Computed values

GGA-PBEsol gives NiPt3Si8 (space group #221) a V/N of 15 Å3/atom.